At the PBEsol level, a random distribution of interstitial oxygen in cubic tantalum [#229] (c = 12.0/100 per lattice site) shows an electronic density of states at the Fermi energy, N(E$_{F}$) of 0.82 states/(eV atom).
According to r2SCAN, an unsupported 0.39-nm-thick nanosheet with (001) faces, made of tetragonal tungsten disilicide [#139] (3 atomic layers, Si termination top and bottom, bulk-truncated d$_{12}$(Si–W) = 1.29 Å) (remark: a lower magnetic state may have been missed) has an electronic density of states at the Fermi energy, N(E$_{F}$) of 0.914 states/(eV atom).
According to PBEsol, randomly located nickel vacancy defects (V_Ni) in trigonal Al$_{3}$Ni$_{2}$ [#164] (c = 3.0/100 per lattice site, or 8% relative to Ni sites only) has an electronic density of states at the Fermi energy, N(E$_{F}$) of 0.30 states/(eV atom).
According to r2SCAN, an unsupported 0.57-nm-thick nanosheet with (110) faces, made of tetragonal copper dialuminide [#140] (5 atomic planes, both surfaces truncated at the Al plane 1.35 Å above the next Al plane, ordered array of 4.9 F adatoms per nm² on the upper surface) has an electronic density of states D(E$_{F}$) per atom of the conducting material of 0.404 states/(eV atom).
According to r2SCAN, a free-standing [110] NW (diameter 0.8 nm) of cubic ruthenium aluminide [#221] (16 atoms/cell, cell formula Al$_{8}$Ru$_{8}$) (remark: magnetic here, unlike the bulk, perhaps spuriously) has an electronic density of states at the Fermi energy, N(E$_{F}$) of 0.351 states/(eV atom).
According to PBEsol, an unsupported 1.4-nm-thick nanosheet with (110) faces, made of cubic cobalt aluminide [#221] (7-layer slab) has an electronic density of states at the Fermi energy, N(E$_{F}$) of 0.437 states/(eV atom).
According to LDA on PBEsol geometries, Rh$_{65}$N$_{35}$ with an amorphous structure (generated by melt quenching) (remark: some light atoms bonded to each other; partly a metal with trapped N2 molecules; not fully relaxed; a learned potential made the glass) has a Fermi-level density of states of 0.77 states/(eV atom).
At the RPBE on rescaled r²SCAN geometries level, a free-standing 3.02 nm thick (0001) film of Os [P63/mmc] (14 atomic layers) shows an electronic density of states at the Fermi energy, N(E$_{F}$) of 0.666 states/(eV atom).
At the RPBE on rescaled r²SCAN geometries level, an unsupported 3.04-nm-thick nanosheet with (110) faces, made of cubic nickel monoaluminide [#221] (15-layer slab) shows an electronic density of states at the Fermi energy, N(E$_{F}$) of 0.446 states/(eV atom).
At the r²SCAN on PBEsol geometries level, randomly placed interstitial N atoms in MoSi2 [I4/mmm] (12.2 per 100 lattice sites) (remark: not fully relaxed) shows an electronic density of states at the Fermi energy, N(E$_{F}$) of 0.17 states/(eV atom).
At the PBEsol on rescaled r²SCAN geometries level, an unsupported 1.7-nm-thick nanosheet with (001) faces, made of orthorhombic titanium disilicide [#70] (cell axes a, b, c in order of increasing length, number of atomic layers: 8) shows an electronic density of states at the Fermi energy, N(E$_{F}$) of 0.459 states/(eV atom).
According to PBEsol + non-self-consistent spin-orbit coupling on rescaled r²SCAN geometries, an unsupported 1.08-nm-thick nanosheet with (111) faces, made of cubic rhodium silicide [#198] (16 atomic layers thick, inequivalent surfaces, Rh termination on top, cleaved 0.81 Å above the next Si plane) has an electronic density of states at the Fermi energy, N(E$_{F}$) of 0.537 states/(eV atom).
According to r2SCAN, a free-standing 2.99 nm thick (110) film of TiN [Fm-3m] (20 atomic layers) has an electronic density of states at the Fermi energy, N(E$_{F}$) of 0.412 states/(eV atom).
According to PBEsol, chemical (antisite) disorder in cubic AlPd [#198] (LRO parameter 0.75, ordered = 1, random = 0) has an electronic density of states at the Fermi energy, N(E$_{F}$) of 0.30 states/(eV atom) and an energy per atom relative to the perfect crystal of 0.175 eV/atom.
According to RPBE on rescaled r²SCAN geometries, a free-standing 0.76 nm thick (10-10) film of TaN [P-6m2] (6 atomic layers, unlike faces with the top one Ta-terminated) has an electronic density of states at the Fermi energy, N(E$_{F}$) of 0.343 states/(eV atom).
At the PBEsol + non-self-consistent spin-orbit coupling on rescaled r²SCAN geometries level, an unsupported 2.35-nm-thick nanosheet with (0001) faces, made of hexagonal ruthenium [#194] (11-layer slab) shows an electronic density of states at the Fermi energy, N(E$_{F}$) of 0.866 states/(eV atom).
At the PBEsol on rescaled r²SCAN geometries level, an unsupported 0.18-nm-thick nanosheet with (100) faces, made of cubic copper [#225] (1 ML thick) shows an electronic density of states at the Fermi energy, N(E$_{F}$) of 0.296 states/(eV atom).
At the RPBE on rescaled r²SCAN geometries level, an unsupported 0.73-nm-thick nanosheet with (100) faces, made of cubic AlPt [#198] (6 layers of atoms, each face ending in aluminum and platinum, cut 0.92 Å above the Al/Pt layer beneath) shows an electronic density of states at the Fermi energy, N(E$_{F}$) of 0.366 states/(eV atom).
At the r²SCAN on PBEsol geometries level, randomly located nickel vacancy defects (V_Ni) in orthorhombic dinickel silicide [#62] (c = 6.2/100 per lattice site, or 9% relative to Ni sites only) shows an electronic density of states at the Fermi energy, N(E$_{F}$) of 0.42 states/(eV atom).
According to PBEsol + non-self-consistent spin-orbit coupling on rescaled r²SCAN geometries, a free-standing 0.27 nm thick (110) film of Ir [Fm-3m] (2 atomic layers) has an electronic density of states at the Fermi energy, N(E$_{F}$) of 1.09 states/(eV atom).
At the r²SCAN on PBEsol geometries level, a random distribution of interstitial oxygen in cubic molybdenum [#229] (c = 3.0/100 per lattice site) shows an electronic density of states at the Fermi energy, N(E$_{F}$) of 0.58 states/(eV atom).
According to RPBE on rescaled r²SCAN geometries, a free-standing 0.55 nm diameter [110] nanowire of Ag [Fm-3m] (4 atoms per repeat) has an electronic density of states at the Fermi energy, N(E$_{F}$) of 0.275 states/(eV atom).
According to PBEsol on rescaled r²SCAN geometries, a free-standing 3.06 nm thick (110) film of Au [Fm-3m] (21 atomic layers) has an electronic density of states at the Fermi energy, N(E$_{F}$) of 0.315 states/(eV atom).
According to LDA on PBEsol geometries, a random distribution of interstitial hydrogen in cubic cobalt monosilicide [#198] (c = 3.1/100 per lattice site) has an electronic density of states at the Fermi energy, N(E$_{F}$) of 0.16 states/(eV atom).
At the LDA on PBEsol geometries level, randomly located nickel vacancy defects (V_Ni) in orthorhombic NiAl$_{3}$ [#62] (c = 6.2/100 per lattice site, or 25% relative to Ni sites only) shows an electronic density of states at the Fermi energy, N(E$_{F}$) of 0.31 states/(eV atom).
According to LDA on PBEsol geometries, randomly located niobium vacancy defects (V_Nb) in hexagonal niobium disilicide [#180] (c = 12.2/100 per lattice site, or 37% relative to Nb sites only) has an electronic density of states at the Fermi energy, N(E$_{F}$) of 0.37 states/(eV atom).
According to r2SCAN, an unsupported 1.18-nm-thick nanosheet with (001) faces, made of tetragonal niobium arsenide [#109] (asymmetric slab of 8 atomic layers, ordered N adlayer (8.3 atoms/nm²) on the Nb-terminated top surface) has an electronic density of states D(E$_{F}$) per atom of the conducting material of 0.460 states/(eV atom).
According to r²SCAN on rescaled PBEsol geometries, an unsupported 1.73-nm-thick nanosheet with (100) faces, made of cubic cobalt [#225] (10-layer slab) has an electronic density of states at the Fermi energy, N(E$_{F}$) of 0.648 states/(eV atom).
According to RPBE on rescaled PBEsol geometries, an unsupported 2.94-nm-thick nanosheet with (111) faces, made of cubic platinum [#225] (13-layer slab) has an electronic density of states at the Fermi energy, N(E$_{F}$) of 2.31 states/(eV atom).
At the PBEsol on rescaled r²SCAN geometries level, a free-standing [110] NW (diameter 0.42 nm) of tetragonal niobium phosphide [#109] (4 atoms/cell, cell formula Nb$_{2}$P$_{2}$) (remark: the relaxation wasn't fully converged) shows an electronic density of states at the Fermi energy, N(E$_{F}$) of 0.710 states/(eV atom).
According to PBEsol on rescaled r²SCAN geometries, an unsupported 4-nm-thick nanosheet with (110) faces, made of cubic rhodium aluminide [#221] (19-layer slab) has an electronic density of states at the Fermi energy, N(E$_{F}$) of 0.252 states/(eV atom).
According to PBEsol, randomly placed Cl atoms on C sites in TaC [Fm-3m] (2.9 per 100 lattice sites, or 6% of the C sites) has an electronic density of states at the Fermi energy, N(E$_{F}$) of 0.34 states/(eV atom).